Simulation summary

When Sc on Si's site next to Sc on Si's site in 4H-SiC [P63mc] (4H polytype, charge -1, spin 1/2, on the quasi-cubic site of Si and the quasi-cubic site of Si, about C1 symmetry, nucleus: Si with 4 C at 1.81 to 1.89 Å, 1.81 Å from the atom with the most spin, mean of 2 alike) is calculated with PBEsol on HSE06 geometries (remark: the isotropic part lacks core polarization), the ²⁹Si Fermi contact term is 13.1 MHz and the b(²⁹Si) (A∥ = a + 2b) is 0.18 MHz.
We ran PBEsol on HSE06 geometries on a tellurium–antimony defect pair (TeSi–SbSi) in diamond cubic elemental silicon (charge 0, spin 1/2, about C3v symmetry, nucleus: Si with 4 Si at 2.36 Å, 4.46 Å from the atom with the most spin, mean of 3 alike) (remark: the cell is far too small for this state; the isotropic part lacks core polarization) and found that its ²⁹Si Fermi contact term is -24.1 MHz and its b(²⁹Si) (A∥ = a + 2b) is 0.09 MHz.
We ran PBEsol on HSE06 geometries on antimony replacing hafnium (SbHf) in tetragonal hafnium(IV) silicate [I41/amd, #141] (charge -2, spin 1/2, about D2d symmetry, nucleus: Si with 4 O at 1.61 to 1.65 Å, 3.03 Å from the atom with the most spin, mean of 2 alike) (remark: this charge is never the stable one; the isotropic part lacks core polarization) and found that its ²⁹Si Fermi contact term is -5.21 MHz and its b(²⁹Si) (A∥ = a + 2b) is -0.51 MHz.
We ran HSE06 hybrid DFT on a tantalum–silicon defect pair (TaHf–SiHf) in orthorhombic hafnium(IV) oxide [Pca21, #29] (charge -2, spin 1/2, about C1 symmetry, nucleus: Si with 3 O at 1.75 to 1.83 Å, part of the defect, 3.6 Å from the atom with the most spin) (remark: the electron may be partly the host's own; the isotropic part lacks core polarization) and found that its ²⁹Si Fermi contact term is 4.08 MHz and its b(²⁹Si) (A∥ = a + 2b) is -0.29 MHz.
We ran DD-PBE0 on HSE06 geometries on vanadium in an interstitial position in zinc-blende GeSi (an ordered alloy, charge 0, spin 1/2, about C3v symmetry, nucleus: Si with 4 Ge at 2.38 to 2.42 Å and 1 V at 2.53 Å, 2.53 Å from the atom with the most spin) (remark: the ground state is unsure; the isotropic part lacks core polarization) and found that its ²⁹Si Fermi contact term is 29.4 MHz and its b(²⁹Si) (A∥ = a + 2b) is -0.32 MHz.
When C on Si's site next to Ti on Si's site in β-Si3N4 [P63/m] (charge -3, spin 1/2, about C1 symmetry, nucleus: Si with 4 N at 1.70 to 1.76 Å, 2.95 Å from the atom with the most spin) is calculated with DD-PBE0 on HSE06 geometries (remark: the isotropic part lacks core polarization), the ²⁹Si Fermi contact term is -5.34 MHz and the b(²⁹Si) (A∥ = a + 2b) is -0.88 MHz.
We ran DD-PBE0 on HSE06 geometries on scandium replacing silicon (ScSi) in orthorhombic disilicon dinitride oxide [Cmc21, #36] (charge 0, spin 1/2, about C1 symmetry, nucleus: Si with 1 O at 1.62 Å and 3 N at 1.71 to 1.75 Å, 1.75 Å from the atom with the most spin) (remark: the isotropic part lacks core polarization) and found that its ²⁹Si Fermi contact term is 28.4 MHz and its b(²⁹Si) (A∥ = a + 2b) is 0.17 MHz.
We ran DD-PBE0 on HSE06 geometries on a silicon–chlorine defect pair (SiZr–ClO) in monoclinic zirconium(IV) oxide (charge 0, spin 1/2, on the O site with 3 Zr at a mean 2.09 Å, about C1 symmetry, nucleus: Si with 5 O at 1.72 to 1.86 Å and 1 Cl at 2.35 Å, part of the defect, 4.67 Å from the atom with the most spin) (remark: this charge is never the stable one; the isotropic part lacks core polarization) and found that its ²⁹Si Fermi contact term is -0.13 MHz and its b(²⁹Si) (A∥ = a + 2b) is -0.07 MHz.